Relaxed structures from a DFT study of these cases:
- the etch step (*Si)(*SiH)2SiF + H2O2(g) → (*Si)(*SiH)SiF(OH) + *SiH(OH) (H2O2 breaking the Si-Si chain bond) on Si(110), with one H on each top Si atom
- the etch step H2O2(g) → H2O (near the surface, with no covalent bond to it) + O (on the site's own Si and its neighbour Si), with the surface's Si-Si (the named bond) parted (the first reaction of H2O2 near the Si-Si chain bond of (*Si)(*SiH)2SiF) on Si(110), with one H on each top Si atom

They can include metastable forms, forms that only their symmetry keeps from distorting, and reference structures, such as a clean host or a free molecule. Many lattices were held, and may come from another functional. Learned potentials proposed many of the starting structures, and made any amorphous part.

A slab (1 F, 25 H, 2 O and 60 Si atoms), relaxed in r2SCAN+rVV10 with the first 24 atoms held:
88
Lattice="11.531 0 0 0 10.8715 0 0 0 27.5" pbc="T T F"
H 0 0.874 6
H 3.844 0.874 6
H 7.687 0.874 6
H 1.922 3.203 6
H 5.766 3.203 6
H 9.609 3.203 6
H 0 6.309 6
H 3.844 6.309 6
H 7.687 6.309 6
H 1.922 8.639 6
H 5.766 8.639 6
H 9.609 8.639 6
Si 0 0 7.214
Si 3.844 0 7.214
Si 7.687 0 7.214
Si 1.922 4.077 7.214
Si 5.766 4.077 7.214
Si 9.609 4.077 7.214
Si 0 5.436 7.214
Si 3.844 5.436 7.214
Si 7.687 5.436 7.214
Si 1.922 9.513 7.214
Si 5.766 9.513 7.214
Si 9.609 9.513 7.214
Si 3.842 1.358 9.127
Si 7.687 1.358 9.127
Si 11.53 1.358 9.126
Si 1.92 2.716 9.126
Si 5.765 2.713 9.12
Si 9.608 2.717 9.127
Si -0.001 6.796 9.126
Si 3.842 6.799 9.121
Si 7.688 6.798 9.124
Si 1.92 8.155 9.126
Si 5.765 8.155 9.127
Si 9.609 8.155 9.127
Si 3.842 0.001 11.048
Si 7.686 0.002 11.048
Si 11.529 0 11.046
Si 1.919 4.076 11.043
Si 5.764 4.083 11.027
Si 9.608 4.075 11.044
Si 3.84 5.434 11.03
Si 7.688 5.435 11.038
Si 11.529 5.434 11.043
Si 1.92 9.513 11.045
Si 5.765 9.514 11.046
Si 9.607 9.513 11.046
Si 5.763 2.727 12.944
Si 3.844 6.789 12.945
Si 3.842 1.363 12.966
Si 7.684 1.362 12.967
Si 11.529 1.36 12.963
Si 1.92 2.721 12.964
Si 9.606 2.72 12.965
Si 7.683 6.788 12.959
Si 11.529 6.791 12.962
Si 1.92 8.148 12.959
Si 9.606 8.15 12.962
Si 5.764 8.151 12.964
Si 5.769 4.109 14.846
Si 1.912 4.083 14.88
Si 9.61 4.083 14.879
Si 3.827 5.431 14.866
Si 7.698 5.438 14.887
Si 11.527 5.43 14.876
Si 1.919 9.517 14.866
Si 5.762 9.521 14.871
Si 9.605 9.519 14.868
Si 3.839 10.862 14.873
Si 7.684 10.863 14.876
Si 11.528 10.858 14.867
H 3.803 6.366 16.034
H 0 0.856 16.082
H 3.832 0.857 16.09
H 7.687 0.859 16.091
F 5.758 3.065 16.105
H 1.92 3.21 16.092
H 9.613 3.209 16.09
H 7.703 6.332 16.082
H 11.528 6.305 16.086
H 1.919 8.646 16.08
H 5.76 8.646 16.085
H 9.608 8.648 16.082
H 5.181 6.139 17.428
H 4.845 3.744 17.665
O 5.649 5.421 17.883
O 4.531 4.526 18.147

A slab (1 F, 25 H, 2 O and 60 Si atoms), relaxed in r2SCAN+rVV10 with the first 24 atoms held:
88
Lattice="11.531 0 0 0 10.8715 0 0 0 27.5" pbc="T T F"
H 0 0.874 6
H 3.844 0.874 6
H 7.687 0.874 6
H 1.922 3.203 6
H 5.766 3.203 6
H 9.609 3.203 6
H 0 6.309 6
H 3.844 6.309 6
H 7.687 6.309 6
H 1.922 8.639 6
H 5.766 8.639 6
H 9.609 8.639 6
Si 0 0 7.214
Si 3.844 0 7.214
Si 7.687 0 7.214
Si 1.922 4.077 7.214
Si 5.766 4.077 7.214
Si 9.609 4.077 7.214
Si 0 5.436 7.214
Si 3.844 5.436 7.214
Si 7.687 5.436 7.214
Si 1.922 9.513 7.214
Si 5.766 9.513 7.214
Si 9.609 9.513 7.214
Si 3.844 1.359 9.127
Si 7.688 1.359 9.126
Si 11.529 1.359 9.126
Si 1.921 2.716 9.126
Si 5.765 2.716 9.123
Si 9.609 2.717 9.125
Si 0 6.796 9.125
Si 3.844 6.798 9.123
Si 7.688 6.796 9.126
Si 1.922 8.154 9.125
Si 5.767 8.155 9.127
Si 9.609 8.154 9.127
Si 7.688 0.001 11.045
Si 11.527 -0.001 11.044
Si 1.92 4.079 11.041
Si 5.765 4.083 11.034
Si 9.609 4.079 11.039
Si 3.842 5.437 11.038
Si 7.688 5.437 11.044
Si 11.53 5.437 11.041
Si 1.92 9.516 11.04
Si 5.768 9.512 11.047
Si 9.606 9.509 11.048
Si 3.845 10.87 11.045
Si 5.765 2.716 12.947
Si 3.843 6.804 12.949
Si 3.841 1.359 12.963
Si 7.691 1.363 12.963
Si 11.53 1.362 12.96
Si 1.921 2.72 12.959
Si 9.611 2.725 12.957
Si 7.681 6.773 12.977
Si 11.528 6.798 12.958
Si 9.6 8.145 12.966
Si 1.917 8.157 12.955
Si 5.771 8.152 12.968
Si 5.752 4.104 14.839
Si 1.918 4.089 14.867
Si 9.621 4.081 14.874
Si 0.001 5.433 14.865
Si 3.831 5.444 14.862
Si 7.695 5.416 14.914
Si 1.919 9.521 14.865
Si 5.764 9.524 14.875
Si 9.605 9.52 14.87
Si 3.84 10.863 14.873
Si 7.686 10.866 14.872
Si 11.528 10.861 14.865
H 3.832 0.862 16.086
H 7.691 0.873 16.083
H 11.528 0.859 16.081
F 5.66 3.117 16.146
H 1.923 3.221 16.084
H 9.683 3.174 16.058
H 0.003 6.303 16.079
H 3.845 6.312 16.078
H 7.68 6.326 16.094
H 1.915 8.647 16.077
H 5.766 8.654 16.09
H 9.608 8.653 16.087
O 7.932 4.054 17.795
H 6.09 3.714 17.924
H 8.339 3.239 18.124
O 6.707 4.087 18.575

A slab (1 F, 25 H, 2 O and 60 Si atoms), relaxed in r2SCAN+rVV10 with the first 24 atoms held:
88
Lattice="11.531 0 0 0 10.8715 0 0 0 27.5" pbc="T T F"
H 0 0.874 6
H 3.844 0.874 6
H 7.687 0.874 6
H 1.922 3.203 6
H 5.766 3.203 6
H 9.609 3.203 6
H 0 6.309 6
H 3.844 6.309 6
H 7.687 6.309 6
H 1.922 8.639 6
H 5.766 8.639 6
H 9.609 8.639 6
Si 0 0 7.214
Si 3.844 0 7.214
Si 7.687 0 7.214
Si 1.922 4.077 7.214
Si 5.766 4.077 7.214
Si 9.609 4.077 7.214
Si 0 5.436 7.214
Si 3.844 5.436 7.214
Si 7.687 5.436 7.214
Si 1.922 9.513 7.214
Si 5.766 9.513 7.214
Si 9.609 9.513 7.214
Si 0 1.358 9.127
Si 3.843 1.358 9.127
Si 7.688 1.358 9.127
Si 1.921 2.716 9.126
Si 5.766 2.714 9.121
Si 9.609 2.716 9.126
Si 0 6.796 9.126
Si 3.843 6.799 9.122
Si 7.688 6.798 9.125
Si 1.921 8.155 9.126
Si 5.766 8.155 9.127
Si 9.61 8.155 9.127
Si 0.001 0 11.046
Si 3.844 0 11.047
Si 7.687 0 11.047
Si 1.921 4.077 11.042
Si 5.765 4.084 11.029
Si 9.61 4.078 11.042
Si 0 5.436 11.043
Si 3.842 5.436 11.034
Si 7.689 5.437 11.041
Si 1.923 9.512 11.046
Si 5.765 9.513 11.048
Si 9.61 9.513 11.046
Si 5.764 2.722 12.943
Si 0.002 1.363 12.962
Si 3.841 1.364 12.964
Si 7.687 1.362 12.964
Si 1.922 2.726 12.964
Si 9.609 2.72 12.96
Si 0.001 6.793 12.963
Si 3.848 6.782 12.956
Si 7.684 6.794 12.96
Si 1.926 8.147 12.96
Si 5.762 8.152 12.966
Si 9.61 8.15 12.962
Si 5.766 4.111 14.837
Si 1.923 4.086 14.881
Si 9.614 4.084 14.872
Si 0.002 5.428 14.874
Si 3.833 5.442 14.892
Si 7.698 5.434 14.881
Si 1.922 9.518 14.866
Si 5.764 9.521 14.875
Si 9.608 9.522 14.867
Si 0.001 10.86 14.866
Si 3.842 10.864 14.871
Si 7.686 10.864 14.872
H 0.003 0.857 16.083
H 3.834 0.863 16.086
H 7.691 0.862 16.086
F 5.774 3.086 16.118
H 1.913 3.202 16.084
H 9.617 3.207 16.081
H 7.691 6.311 16.09
H 11.527 6.302 16.086
H 3.835 6.36 16.064
H 1.921 8.651 16.083
H 5.763 8.65 16.089
H 9.61 8.652 16.082
H 4.572 3.55 17.5
O 4.089 4.221 18.013
O 5.122 5.24 18.112
H 5.37 5.147 19.042

A slab (1 F, 25 H, 2 O and 60 Si atoms), relaxed in r2SCAN+rVV10 with the first 24 atoms held:
88
Lattice="11.531 0 0 0 10.8715 0 0 0 27.5" pbc="T T F"
H 0 0.874 6
H 3.844 0.874 6
H 7.687 0.874 6
H 1.922 3.203 6
H 5.766 3.203 6
H 9.609 3.203 6
H 0 6.309 6
H 3.844 6.309 6
H 7.687 6.309 6
H 1.922 8.639 6
H 5.766 8.639 6
H 9.609 8.639 6
Si 0 0 7.214
Si 3.844 0 7.214
Si 7.687 0 7.214
Si 1.922 4.077 7.214
Si 5.766 4.077 7.214
Si 9.609 4.077 7.214
Si 0 5.436 7.214
Si 3.844 5.436 7.214
Si 7.687 5.436 7.214
Si 1.922 9.513 7.214
Si 5.766 9.513 7.214
Si 9.609 9.513 7.214
Si -0.001 1.359 9.126
Si 3.844 1.359 9.127
Si 7.688 1.359 9.127
Si 1.922 2.716 9.126
Si 5.765 2.715 9.123
Si 9.609 2.717 9.125
Si 0.001 6.796 9.125
Si 3.845 6.798 9.124
Si 7.688 6.797 9.125
Si 1.922 8.155 9.126
Si 5.767 8.155 9.127
Si 9.61 8.154 9.127
Si 3.846 -0.001 11.045
Si 7.69 0.001 11.046
Si 11.529 0 11.045
Si 1.922 4.078 11.042
Si 5.767 4.083 11.035
Si 9.61 4.078 11.039
Si 0 5.436 11.042
Si 3.844 5.437 11.039
Si 7.69 5.436 11.041
Si 1.922 9.516 11.041
Si 5.769 9.513 11.047
Si 9.608 9.51 11.047
Si 5.768 2.715 12.948
Si 0 1.362 12.961
Si 3.843 1.359 12.963
Si 7.695 1.362 12.964
Si 1.923 2.719 12.96
Si 9.612 2.727 12.96
Si 0 6.796 12.959
Si 3.846 6.803 12.95
Si 7.684 6.777 12.97
Si 9.604 8.146 12.964
Si 1.92 8.156 12.957
Si 5.773 8.153 12.967
Si 5.76 4.108 14.837
Si 1.921 4.088 14.867
Si 9.621 4.082 14.879
Si 0.003 5.431 14.868
Si 3.835 5.441 14.863
Si 7.7 5.425 14.904
Si 1.923 9.521 14.866
Si 5.768 9.524 14.875
Si 9.609 9.519 14.869
Si 0 10.86 14.865
Si 3.844 10.862 14.872
Si 7.69 10.866 14.873
H 0.001 0.857 16.082
H 3.837 0.862 16.085
H 7.694 0.871 16.084
H 1.926 3.22 16.084
H 9.665 3.18 16.067
H 0.008 6.304 16.081
H 3.849 6.309 16.079
H 7.68 6.333 16.085
H 1.919 8.647 16.078
H 5.768 8.652 16.088
H 9.612 8.651 16.086
F 5.693 3.127 16.151
H 6.107 3.856 17.864
O 7.954 4.182 17.888
H 8.33 3.516 18.481
O 6.644 4.369 18.491

A slab (1 F, 25 H, 2 O and 60 Si atoms), relaxed in r2SCAN+rVV10 with the first 24 atoms held:
88
Lattice="11.531 0 0 0 10.8715 0 0 0 25" pbc="T T F"
H 0 0.874 6
H 3.844 0.874 6
H 7.687 0.874 6
H 1.922 3.203 6
H 5.766 3.203 6
H 9.609 3.203 6
H 0 6.309 6
H 3.844 6.309 6
H 7.687 6.309 6
H 1.922 8.639 6
H 5.766 8.639 6
H 9.609 8.639 6
Si 0 0 7.214
Si 3.844 0 7.214
Si 7.687 0 7.214
Si 1.922 4.077 7.214
Si 5.766 4.077 7.214
Si 9.609 4.077 7.214
Si 0 5.436 7.214
Si 3.844 5.436 7.214
Si 7.687 5.436 7.214
Si 1.922 9.513 7.214
Si 5.766 9.513 7.214
Si 9.609 9.513 7.214
Si 3.844 1.358 9.127
Si 7.688 1.359 9.127
Si 11.529 1.358 9.128
Si 1.921 2.716 9.128
Si 5.765 2.715 9.122
Si 9.609 2.717 9.125
Si 0 6.796 9.125
Si 3.843 6.798 9.124
Si 7.688 6.796 9.127
Si 1.921 8.154 9.126
Si 5.766 8.154 9.127
Si 9.609 8.154 9.128
Si 7.689 0 11.045
Si 1.92 4.078 11.044
Si 5.765 4.084 11.032
Si 9.609 4.079 11.039
Si 0 5.437 11.042
Si 3.841 5.437 11.04
Si 7.688 5.437 11.045
Si 1.921 9.516 11.042
Si 5.769 9.511 11.048
Si 3.845 10.87 11.046
Si 11.528 10.87 11.047
Si 9.606 9.507 11.05
Si 5.766 2.718 12.943
Si 0 1.36 12.964
Si 3.842 1.36 12.964
Si 7.692 1.364 12.961
Si 1.922 2.72 12.963
Si 9.612 2.725 12.958
Si -0.001 6.798 12.959
Si 3.844 6.804 12.951
Si 7.681 6.77 12.982
Si 9.6 8.143 12.97
Si 1.919 8.158 12.959
Si 5.772 8.152 12.968
Si 5.749 4.1 14.841
Si 1.922 4.089 14.871
Si 9.625 4.085 14.872
Si 0.006 5.435 14.869
Si 3.833 5.445 14.865
Si 7.693 5.412 14.92
Si 1.922 9.521 14.869
Si 5.765 9.525 14.875
Si 9.606 9.519 14.874
Si 3.842 10.864 14.874
Si 7.688 10.867 14.87
Si 11.529 10.86 14.871
H 3.834 0.863 16.087
H 7.689 0.874 16.081
H 11.528 0.859 16.086
F 5.652 3.097 16.132
H 1.927 3.221 16.087
H 9.699 3.174 16.054
H 0.003 6.308 16.081
H 3.847 6.316 16.079
H 7.681 6.323 16.098
H 1.922 8.646 16.08
H 5.77 8.657 16.09
H 9.602 8.653 16.092
O 7.928 3.962 17.774
H 8.424 3.138 17.889
H 6.138 3.433 17.966
O 6.783 3.717 18.635

A slab (1 F, 25 H, 2 O and 60 Si atoms), relaxed in r2SCAN+rVV10 with the first 24 atoms held:
88
Lattice="11.531 0 0 0 10.8715 0 0 0 27.5" pbc="T T F"
H 0 0.874 6
H 3.844 0.874 6
H 7.687 0.874 6
H 1.922 3.203 6
H 5.766 3.203 6
H 9.609 3.203 6
H 0 6.309 6
H 3.844 6.309 6
H 7.687 6.309 6
H 1.922 8.639 6
H 5.766 8.639 6
H 9.609 8.639 6
Si 0 0 7.214
Si 3.844 0 7.214
Si 7.687 0 7.214
Si 1.922 4.077 7.214
Si 5.766 4.077 7.214
Si 9.609 4.077 7.214
Si 0 5.436 7.214
Si 3.844 5.436 7.214
Si 7.687 5.436 7.214
Si 1.922 9.513 7.214
Si 5.766 9.513 7.214
Si 9.609 9.513 7.214
Si 3.844 1.362 9.122
Si 7.686 1.359 9.128
Si 11.524 1.37 9.118
Si 1.923 2.717 9.129
Si 5.764 2.72 9.131
Si 9.603 2.723 9.123
Si 0.007 6.789 9.121
Si 3.845 6.787 9.141
Si 7.685 6.8 9.124
Si 9.619 8.144 9.115
Si 1.923 8.153 9.128
Si 5.76 8.152 9.124
Si 3.835 0.007 11.038
Si 11.52 0.03 11.04
Si 9.604 4.083 11.038
Si 0.011 5.426 11.035
Si 7.684 5.438 11.038
Si 1.902 9.543 11.025
Si 5.756 9.517 11.035
Si 9.621 9.499 11.026
Si 7.701 10.839 11.026
Si 1.928 4.071 11.052
Si 5.777 4.073 11.06
Si 3.844 5.427 11.073
Si 0.003 1.416 12.949
Si 5.817 2.635 12.924
Si 0.016 6.793 12.938
Si 9.614 8.11 12.92
Si 1.901 8.212 12.949
Si 5.746 8.159 12.95
Si 7.733 1.279 12.961
Si 3.854 1.36 12.96
Si 9.589 2.729 12.954
Si 1.955 2.753 12.998
Si 3.816 6.832 12.961
Si 7.655 6.791 12.956
Si 11.492 0.042 14.831
Si 9.561 4.116 14.844
Si 11.472 5.424 14.835
Si 9.66 9.448 14.82
Si 3.856 0.017 14.874
Si 1.882 4.117 14.921
Si 7.627 5.454 14.884
Si 5.757 9.514 14.856
Si 1.895 9.618 14.854
Si 7.739 10.753 14.874
Si 6.138 3.642 15.003
Si 3.271 5.991 15.091
H 2.288 7.003 15.547
O 4.706 3.605 15.799
F 7.05 2.664 15.911
H 11.438 6.296 16.049
H 9.719 8.588 16.041
H 3.879 0.884 16.087
H 11.438 0.883 16.065
H 9.623 3.268 16.068
H 7.643 6.307 16.11
H 5.729 8.637 16.075
H 1.832 8.862 16.137
H 7.832 0.601 16.166
H 1.854 3.277 16.152
O 4.458 6.074 16.275
H 4.651 4.228 16.539
H 4.632 6.969 16.589

A slab (1 F, 25 H, 2 O and 60 Si atoms), relaxed in r2SCAN+rVV10 with the first 24 atoms held:
88
Lattice="11.531 0 0 0 10.8715 0 0 0 27.5" pbc="T T F"
H 0 0.874 6
H 3.844 0.874 6
H 7.687 0.874 6
H 1.922 3.203 6
H 5.766 3.203 6
H 9.609 3.203 6
H 0 6.309 6
H 3.844 6.309 6
H 7.687 6.309 6
H 1.922 8.639 6
H 5.766 8.639 6
H 9.609 8.639 6
Si 0 0 7.214
Si 3.844 0 7.214
Si 7.687 0 7.214
Si 1.922 4.077 7.214
Si 5.766 4.077 7.214
Si 9.609 4.077 7.214
Si 0 5.436 7.214
Si 3.844 5.436 7.214
Si 7.687 5.436 7.214
Si 1.922 9.513 7.214
Si 5.766 9.513 7.214
Si 9.609 9.513 7.214
Si 0.008 1.37 9.117
Si 3.845 1.359 9.129
Si 7.686 1.363 9.12
Si 1.928 2.724 9.124
Si 5.767 2.72 9.132
Si 9.608 2.715 9.126
Si 3.846 6.8 9.125
Si 7.685 6.787 9.142
Si 11.525 6.79 9.122
Si 1.914 8.144 9.115
Si 5.77 8.152 9.123
Si 9.608 8.153 9.128
Si 0.014 0.026 11.037
Si 7.694 0.003 11.031
Si 1.925 4.085 11.039
Si 9.601 4.072 11.045
Si 3.845 5.438 11.041
Si 11.517 5.427 11.035
Si 1.913 9.496 11.027
Si 5.773 9.513 11.036
Si 9.63 9.543 11.026
Si 3.832 10.84 11.028
Si 5.755 4.078 11.06
Si 7.687 5.432 11.076
Si 0.002 1.411 12.945
Si 7.679 1.364 12.946
Si 5.717 2.643 12.927
Si 11.507 6.793 12.94
Si 1.914 8.101 12.919
Si 3.8 1.278 12.966
Si 1.945 2.728 12.952
Si 9.584 2.748 12.984
Si 3.883 6.792 12.96
Si 7.715 6.829 12.971
Si 5.792 8.162 12.954
Si 9.623 8.217 12.951
Si 0.037 0.04 14.83
Si 7.659 0.007 14.849
Si 1.97 4.116 14.843
Si 0.058 5.421 14.836
Si 1.863 9.439 14.815
Si 9.646 4.116 14.9
Si 3.902 5.467 14.901
Si 5.762 9.496 14.875
Si 9.631 9.621 14.862
Si 3.786 10.739 14.87
Si 5.351 3.63 15.018
Si 8.265 6.004 15.113
H 9.297 6.99 15.505
F 4.422 2.609 15.859
O 6.696 3.636 15.989
H 1.806 8.582 16.038
H 0.099 0.884 16.062
H 7.64 0.895 16.064
H 9.66 3.25 16.119
H 1.9 3.27 16.068
H 0.088 6.283 16.055
H 3.888 6.308 16.133
H 5.811 8.62 16.081
H 9.677 8.87 16.146
H 3.674 0.563 16.174
H 7.043 2.756 16.201
O 7.114 6.171 16.28
H 6.841 5.321 16.651
